DFT results

| Crystal | Symmetry | Method | Result |
|---|---|---|---|
| C19H14BrNO5 | P21 | r²SCAN+rVV10 | mean Bader basin volume (C) 9.4 Å³; mean Bader basin volume (H) 6.3 Å³; mean Bader basin volume (O) 16.2 Å³; mean Bader basin volume (N) 6.1 Å³; mean Bader basin volume (Br) 38.2 Å³ |
| C2H12F6N2Si | C2/c | r²SCAN+rVV10 | mean Bader basin volume (N) 13.0 Å³; mean Bader basin volume (H) 4.4 Å³; mean Bader basin volume (Si) 2.3 Å³; mean Bader basin volume (C) 9.2 Å³; mean Bader basin volume (F) 15.0 Å³ |
| Pt2Pd2La3Ge4 | Immm | r2SCAN | mean Bader basin volume (La) 21.7 Å³; mean Bader basin volume (Pd) 19.5 Å³; mean Bader basin volume (Pt) 26.7 Å³; mean Bader basin volume (Ge) 19.5 Å³ |
| Pt4Ni3 | R3 | r2SCAN | mean Bader basin volume (Ni) 10.3 Å³; mean Bader basin volume (Pt) 16.1 Å³ |
| Ga2Au2MgBa | P-3m1 | r2SCAN | mean Bader basin volume (Ba) 28.8 Å³; mean Bader basin volume (Mg) 6.1 Å³; mean Bader basin volume (Au) 30.7 Å³; mean Bader basin volume (Ga) 20.5 Å³ |
| Ag3SeS | P-1 | r2SCAN | mean Bader basin volume (Ag) 21.0 Å³; mean Bader basin volume (Se) 24.0 Å³; mean Bader basin volume (S) 21.6 Å³ |
| C9H8BrN3O | P-1 | r²SCAN+rVV10 | mean Bader basin volume (C) 9.5 Å³; mean Bader basin volume (H) 5.9 Å³; mean Bader basin volume (O) 17.0 Å³; mean Bader basin volume (N) 14.5 Å³; mean Bader basin volume (Br) 33.9 Å³ |
| Ga5Pd | P21/m | r2SCAN | mean Bader basin volume (Pd) 19.2 Å³; mean Bader basin volume (Ga) 17.5 Å³ |
| Mg2Cu9In | R-3m | r2SCAN | mean Bader basin volume (Mg) 6.2 Å³; mean Bader basin volume (Cu) 15.0 Å³; mean Bader basin volume (In) 19.2 Å³ |
| IrRh3Sr2Sb4 | P-4m2 | r2SCAN | mean Bader basin volume (Sr) 18.5 Å³; mean Bader basin volume (Rh) 22.0 Å³; mean Bader basin volume (Ir) 24.7 Å³; mean Bader basin volume (Sb) 23.2 Å³ |
| Pt5Fe3 | Cmmm | r2SCAN | mean Bader basin volume (Fe) 9.9 Å³; mean Bader basin volume (Pt) 17.0 Å³ |
| MnLi2SiS4 | Pna21 | r2SCAN | mean Bader basin volume (Li) 3.7 Å³; mean Bader basin volume (Mn) 14.2 Å³; mean Bader basin volume (Si) 5.7 Å³; mean Bader basin volume (S) 33.4 Å³ |
| Ta4HfB6 | Cmmm | r2SCAN | mean Bader basin volume (Hf) 10.9 Å³; mean Bader basin volume (Ta) 13.0 Å³; mean Bader basin volume (B) 9.4 Å³ |
| Cs3Na2CuF9 | P-3m1 | r2SCAN | mean Bader basin volume (Cs) 31.0 Å³; mean Bader basin volume (Na) 8.3 Å³; mean Bader basin volume (Cu) 6.9 Å³; mean Bader basin volume (F) 14.9 Å³ |
| ordered NaHg0.5Cd0.5F4 | P-1 | r2SCAN | mean Bader basin volume (Na) 8.0 Å³; mean Bader basin volume (Hg) 15.4 Å³; mean Bader basin volume (Cd) 13.4 Å³; mean Bader basin volume (F) 14.3 Å³ |
| CoFe2 | Cmmm | r2SCAN | mean Bader basin volume (Fe) 11.3 Å³; mean Bader basin volume (Co) 11.8 Å³ |
| WTaCa2O6 | R3 | r²SCAN+U | mean Bader basin volume (Ca) 11.9 Å³; mean Bader basin volume (Ta) 8.9 Å³; mean Bader basin volume (W) 12.9 Å³; mean Bader basin volume (O) 13.2 Å³ |
| TlKGeF6 | P312 | r2SCAN | mean Bader basin volume (K) 19.8 Å³; mean Bader basin volume (Tl) 33.6 Å³; mean Bader basin volume (Ge) 5.5 Å³; mean Bader basin volume (F) 16.6 Å³ |
| Hf2MgSc2 | P-3m1 | r2SCAN | mean Bader basin volume (Sc) 17.4 Å³; mean Bader basin volume (Mg) 27.8 Å³; mean Bader basin volume (Hf) 27.0 Å³ |
| Au4InBi2Sb | I4/mmm | r²SCAN+rVV10 | mean Bader basin volume (Au) 25.1 Å³; mean Bader basin volume (In) 19.6 Å³; mean Bader basin volume (Bi) 23.6 Å³; mean Bader basin volume (Sb) 23.8 Å³ |
| Al3Pd2FeTi3 | P-62m | r2SCAN | mean Bader basin volume (Ti) 11.0 Å³; mean Bader basin volume (Fe) 18.7 Å³; mean Bader basin volume (Pd) 23.9 Å³; mean Bader basin volume (Al) 11.8 Å³ |
| InAg2Ba | P63/mmc | r2SCAN | mean Bader basin volume (Ba) 31.3 Å³; mean Bader basin volume (Ag) 26.9 Å³; mean Bader basin volume (In) 30.5 Å³ |
| CrTcF6 | C2/m | r²SCAN+U | mean Bader basin volume (Cr) 7.7 Å³; mean Bader basin volume (Tc) 12.2 Å³; mean Bader basin volume (F) 14.1 Å³ |
| K2NaScCl6 | P21/c | r²SCAN+rVV10 | mean Bader basin volume (K) 21.2 Å³; mean Bader basin volume (Na) 8.8 Å³; mean Bader basin volume (Sc) 9.5 Å³; mean Bader basin volume (Cl) 33.0 Å³ |